First-principles data

a-SiO$_2$ with OH coverage of 4.1 nm⁻², F atom (in C2F3O2; bonded to C; one of 3 alike) of the adsorbed product of the step OH* + CF3COOH → O2CCF3* + H2O, areal coverage of 0.69 per square nanometer
functional: r2SCAN+rVV10
remark: one small patch, and a learned potential made the glass; the surface is metastable, as it has a lower form; the product may have lower forms
bond length F-C: 1.33 Å
height above the adsorbate-free surface's top heavy atom: 1.8 Å

Cl_O defect in amorphous InGaZnO$_4$ with a low mass density of 4.75 g cm⁻³, threefold O site in the pristine host, with Ga at 1.81 Å and In at 2.05 and 2.21 Å
functional: HSE06 hybrid DFT
remark: a learned potential made the glass; not checked against measurements; one site in one model; may include the glass's own relaxation; the ion has left its site, so it's more like an interstitial near a neutral vacancy
transition level below conduction band (+1/-1): 0.24 eV

reaction Ru(tmm)(CO)2* → Ru(tmm)(CO)* + CO* on Ru(10-11), tmm: trimethylenemethane
functional: optB88-vdW//rev-vdW-DF2
remark: this method puts whole depositions too far uphill
reaction energy (each species adsorbed separately): -0.32 eV

amorphous HfO2 with 6.7 OH per nm², reaction O-H* + HfCpCl3 → O-HfCl3* + CpH (HfCpCl3 = trichloro(cyclopentadienyl)hafnium) at a full inhibitor layer of (dimethylamino)trimethylsilane (bound by SiMe3(NMe2) + H* → SiC3H9* + C2H7N; 2.5 per nm²), 1.19 nm² cell, gas at 10 Pa
functional: transition-state theory on HSE06-D3(BJ)//r2SCAN+rVV10
remark: not checked against measurements; one patch of a glass that a learned potential made; with estimated vibrations
log10 of the net rate per site in s⁻¹, ignoring competing reactions (150 °C): -12.1
log10 of the net rate per site in s⁻¹, ignoring competing reactions (250 °C): -10.2
log10 of the net rate per site in s⁻¹, ignoring competing reactions (350 °C): -8.8

adsorbate-free Si(001)-(2×1) with one Sn atom immediately below the reaction site, reaction Si2H6(g) → Si2H5* + H* (dissociative adsorption) at the two atoms of one dimer (bare Si and bare Si), 2.36 nm² simulation cell
functional: transition-state theory on r2SCAN+rVV10
remark: this method missed its lab check on barriers
log10 of the rate of crossing the barrier in s⁻¹ (from the gas at 1 Torr, per free site, 400 °C): 4.2
log10 of the rate of crossing the barrier in s⁻¹ (from the gas at 1 Torr, per free site, 600 °C): 3.7
log10 of the rate of crossing the barrier in s⁻¹ (from the gas at 1 Torr, per free site, 800 °C): 3.4
log10 of the rate of crossing the barrier in s⁻¹ (from the gas at 1 Torr, per free site, 1000 °C): 3.2
log10 of the rate constant of crossing the barrier in s⁻¹ (from the adsorbed state, 400 °C): 10.9
log10 of the rate constant of crossing the barrier in s⁻¹ (from the adsorbed state, 600 °C): 11.2

zinc-blende GeSi in F-43m, F on Ge's site
functional: DD-RSH-CAM
remark: unreliable, as a larger cell changes the relaxation energy greatly
mean phonon energy (electron capture at charge 0): 17 meV